DFT results

PET-OMat-S (machine-learned potential) run on monoclinic NbW4 in C2/m, monoclinic finished: lowest optical phonon frequency at Γ (imaginary shown as negative) = 127.6 cm⁻¹
PET-OMat-S (machine-learned potential) run on monoclinic Zr3Ga7 in C2/m, monoclinic finished: lowest optical phonon frequency at Γ (imaginary shown as negative) = 72.07 cm⁻¹
GGA-PBEsol run on VCo8 in I4/mmm (remark: doubtful) finished: lowest optical phonon frequency at Γ (imaginary shown as negative) = 176.3 cm⁻¹
EAM (force field) run on monoclinic Pd2Ag5 in C2/c, monoclinic finished: lowest optical phonon frequency at Γ (imaginary shown as negative) = 67.87 cm⁻¹
SevenNet-0 (machine-learned potential) run on monoclinic LaSbP2 in Cm, monoclinic finished: lowest optical phonon frequency at Γ (imaginary shown as negative) = 50.77 cm⁻¹
GGA-PBEsol run on rhombohedral Sc4Pt2CuZn in R-3m, rhombohedral finished: lowest optical phonon frequency at Γ (imaginary shown as negative) = 58.85 cm⁻¹
EAM (force field) run on tetragonal Ta4WMo in P4/mmm, tetragonal finished: lowest optical phonon frequency at Γ (imaginary shown as negative) = 73.21 cm⁻¹
PET-OMat-S (machine-learned potential) run on MgAg3ZnGa in P21/m finished: lowest optical phonon frequency at Γ (imaginary shown as negative) = 50.89 cm⁻¹
GGA-PBEsol run on rhombohedral Cr2Pd2C in R-3m, rhombohedral finished: lowest optical phonon frequency at Γ (imaginary shown as negative) = 78.81 cm⁻¹
rVV10 run on La2PbI2 in P-3m1 finished: lowest optical phonon frequency at Γ (imaginary shown as negative) = 52.39 cm⁻¹
r²SCAN run on rhombohedral Fe4CoGa2 in R-3m, rhombohedral (remark: doubtful) finished: lowest optical phonon frequency at Γ (imaginary shown as negative) = 134.6 cm⁻¹
PET-OMat-S (machine-learned potential) run on tetragonal Ni2ZrGe2 in I4/mmm, tetragonal finished: lowest optical phonon frequency at Γ (imaginary shown as negative) = 102.6 cm⁻¹